When a surface Ge atom (bonded to 3 Ge, and to Si of the adsorbate; 0.5 Å below the adsorbate-free surface's top heavy atom) beside reacted SiHCl3 (split into Cl2HSi (on Ge) and Cl (on Ge)) on p(2×2) asymmetric-dimer reconstruction of clean Ge(100) (surface coverage 0.78 nm⁻²) is calculated with r²SCAN on r²SCAN+rVV10 geometries (remark: other products may be lower), the ground-state QTAIM charge of Ge is -0.08 e and the Bader charge of Ge with the core hole (hole charge included) is -0.59 e. When a Ge-for-La substitution (Ge$_{La}$) in hexagonal lanthanum oxide (charge -1, atom: Ge with 3 O at 1.91 to 2.08 Å, part of the defect) is calculated with r²SCAN, the Ge Bader charge q (ground state) is 1.23 e. We ran r²SCAN on a Ge-for-N substitution (Ge$_{N}$) in beta-silicon nitride (charge +1, on the N site with 3 Si at 1.73 Å, atom: Ge with 1 N at 2.16 Å and 3 Si at 2.19 Å, part of the defect) and found that its Ge Bader charge q (ground state) is -1.09 e. When Ge_Al at the ISF on the (111) plane in aluminum in Fm$\bar{3}$m, no. 225 is calculated with r²SCAN (VASP), the Bader charge on Ge at the site closest to the fault plane is -1.3 e, the minimum Ge–Al separation for the site nearest the fault plane is 2.825 angstrom, the Ge off-site displacement (site nearest the fault plane) is 0.03 angstrom, the Bader charge on Ge in the bulk-like region far from the fault is -1.3 e, the smallest germanium–aluminum separation well away from the fault is 2.840 angstrom and the off-center displacement of Ge far from the fault is 0.00 angstrom. When an Ge atom dissolved interstitially in amorphous InGaZnO$_4$ (charge: +4, configurational average over supercells) is calculated with r²SCAN (remark: a learned potential made the glass), the Bader atomic charge of Ge at the migration starting point is 2.50 e, the total magnetization at the starting point of the migration path is 0 μB, the minimum Ge–neighbour separation at the beginning of the migration path is 1.75 angstrom and the network deformation energy of the glass in the initial configuration of the diffusion hop is 8.06 eV. We ran r²SCAN on a F-for-O substitution (F$_{O}$) in α-quartz germanium dioxide (charge -1, atom: Ge with 3 O at 1.79 to 1.86 Å, 1 F at 1.88 Å and 1 Ge at 2.48 Å, 1.3 Å from the defect) and found that its Ge Bader charge q (ground state) is 2.14 e and its Δq$_{Bader}$(Ge) relative to the pristine bulk is -0.38 e. We ran r²SCAN on Ge on N's site at the I1 stacking fault on (0001) in GaN in P63mc (charge -1) and found that its Bader charge on Ge at the site closest to the fault plane is -0.80 e, its nearest-neighbour distance of Ge at the site closest to the fault plane is 2.21 angstrom, its Bader charge on Ge in the bulk-like region far from the fault is -0.81 e and its Ge nearest-neighbour distance far from the fault plane is 2.21 angstrom. When Ge on Cu's site at the intrinsic stacking fault on (111) in Cu in Fm-3m is calculated with r²SCAN, the Bader charge on Ge at the site closest to the fault plane is -0.05 e, the nearest-neighbour distance of Ge at the site closest to the fault plane is 2.548 angstrom, the Bader charge on Ge in the bulk-like region far from the fault is -0.04 e, the Ge nearest-neighbour distance far from the fault plane is 2.548 angstrom and the relaxation volume far from the fault is 3.6 Å^3. We ran r²SCAN on r²SCAN+rVV10 geometries on a surface Ge atom (bonded to 2 H and 2 Ge; 0.1 Å above the adsorbate-free surface's top heavy atom) beside intact adsorbed O3 on hydrogen-passivated Si$_{0.5}$Ge$_{0.5}$(100)-2×1 surface (one H on each dimer atom) (surface coverage 0.82 nm⁻²) (remark: one random arrangement of the alloy; at best metastable, as a reacted form is lower; a bond of the surface opens) and found that its ground-state QTAIM charge of Ge is 0.59 e and its Bader charge of Ge with the core hole (hole charge included) is 0.40 e. We ran r²SCAN on Ge on Pt's site at the intrinsic stacking fault on (111) in Pt in Fm-3m and found that its Bader charge on Ge at the site closest to the fault plane is 0.83 e, its nearest-neighbour distance of Ge at the site closest to the fault plane is 2.691 angstrom, its Bader charge on Ge in the bulk-like region far from the fault is 0.83 e, its Ge nearest-neighbour distance far from the fault plane is 2.752 angstrom and its relaxation volume far from the fault is -0.7 Å^3. We ran r²SCAN on an extra Ge atom in fluorosilicate glass (SiOF) with 7% F (charge +2, mean over cells' lowest sites) (remark: the glass is a bond-switching model) and found that its electrons lost by Ge according to Bader charge analysis is 1.47 e and its total magnetic moment is 0 μB. When a complex of a vacancy on the O sublattice and a Ge-for-Si substitution (V$_{O}$–Ge$_{Si}$) in α-quartz silica (charge 0, atom: Ge with 3 O at 1.77 to 1.78 Å and 1 Si at 2.45 Å, part of the defect) is calculated with r²SCAN, the Ge Bader charge q (ground state) is 1.67 e. We ran r²SCAN on Ge_Ta at the (112) CTB in tantalum in Im$\bar{3}$m, no. 229 (with an in-plane translation away from the ideal structure) and found that its Bader charge on Ge at the site closest to the fault plane is -1.05 e, its nearest-neighbour distance of Ge at the site closest to the fault plane is 2.813 angstrom, its Bader charge on Ge in the bulk-like region far from the fault is -1.07 e, its Ge nearest-neighbour distance far from the fault plane is 2.864 angstrom and its relaxation volume far from the fault is -3.0 Å^3. We ran r²SCAN (VASP) on Ge_Si at the (0001) double Shockley stacking fault (2SSF) of type (6,2) in silicon carbide in P6$_3$mc, no. 186 (4H, Zhdanov sequence towards the Si face, q = 0) and found that its Bader charge on Ge at the site closest to the fault plane is 1.5 e, its minimum Ge–C separation for the site nearest the fault plane is 1.954 angstrom, its Ge off-site displacement (site nearest the fault plane) is 0.00 angstrom, its Bader charge on Ge in the bulk-like region far from the fault is 1.5 e, its smallest germanium–carbon separation well away from the fault is 1.955 angstrom and its off-center displacement of Ge far from the fault is 0.00 angstrom. When Ge on Ga's site at the antiphase boundary on (110) in GaSb in F-43m (charge +1) is calculated with r²SCAN (VASP), the Bader charge on Ge at the site closest to the fault plane is 0.0 e, the minimum Ge–Ga separation for the site nearest the fault plane is 2.495 angstrom, the Ge off-site displacement (site nearest the fault plane) is 0.00 angstrom, the Bader charge on Ge in the bulk-like region far from the fault is 0.0 e, the smallest germanium–antimony separation well away from the fault is 2.676 angstrom and the off-center displacement of Ge far from the fault is 0.01 angstrom. When a complex of a N-for-O substitution and a Ge-for-In substitution (N$_{O}$–Ge$_{In}$) in bixbyite indium oxide (charge 0, on the In site with 6 O at 2.18 Å, atom: Ge with 1 N at 1.92 Å and 5 O at 1.98 to 2.01 Å, part of the defect) is calculated with r²SCAN, the Ge Bader charge q (ground state) is 2.35 e. When a Ge-for-Si substitution (Ge$_{Si}$) in cobalt disilicide in Fm$\bar{3}$m, no. 225 is calculated with r²SCAN, the QTAIM atomic charge q(Ge) is 0.21 e, the Ge magnetic moment is 0.0 μB, the relaxation volume is 2.8 Å^3, the minimum Ge-Co distance is 2.34 angstrom and the minimum Ge-Si distance is 2.68 angstrom.